Q: What does DFT (r2SCAN) give for La6In2Ge (space group P-62m)?
A: The saturation magnetic polarisation Js is 0.16 T and the spin polarization of the density of states at the Fermi level is 77 %.

Q: What does DFT (r2SCAN) give for IrY2GeSi (space group C2/m)?
A: The saturation magnetic polarisation Js is 0.060 T and the spin polarization of the density of states at the Fermi level is 13 %.

Task: estimate the DFT (r2SCAN) result for Sr6In2N (space group Fm-3m).
Answer: saturation magnetic polarisation Js 0.092 T and spin polarization of the density of states at the Fermi level -31 %

Q: What does DFT (r2SCAN) give for the La-Pt compound La5Pt (space group Cm)?
A: The saturation magnetic polarisation Js is 0.010 T and the spin polarization of the density of states at the Fermi level is -3 %.

Q: What does DFT (r2SCAN) give for the Cr-Pd-Cu compound CrPd5Cu2 (space group Pbam)?
A: The saturation magnetic polarisation Js is 0.34 T and the spin polarization of the density of states at the Fermi level is 50 %.

Task: estimate the r²SCAN+rVV10 result for RbEuPS4 (space group P21/m).
Answer: saturation magnetic polarisation Js 0.45 T

Q: What does DFT (r2SCAN) give for Rb2LaHgF8 (rubidium lanthanum mercury fluoride) (space group P-1)?
A: The saturation magnetic polarisation Js is 0.054 T.

Q: What does r²SCAN+rVV10 give for Rb2PuCl6 (rubidium plutonium chloride) (space group P63mc)?
A: The saturation magnetic polarisation Js is 0.17 T.

Task: estimate the r²SCAN+rVV10 result for Cs2CuPuBr6 (cesium copper plutonium bromide) (space group C2/m).
Answer: saturation magnetic polarisation Js 0.17 T

Q: What does r²SCAN+U give for UNpO4 (space group R-3m)?
A: The saturation magnetic polarisation Js is 0.72 T.

Task: estimate the r²SCAN+U result for ZnCrO5As (space group Pnma).
Answer: saturation magnetic polarisation Js 0.37 T

Q: What does r²SCAN+rVV10 give for Cs2Sc2PaS6 (cesium scandium protactinium sulfide) (space group C2/m)?
A: The saturation magnetic polarisation Js is 0.037 T.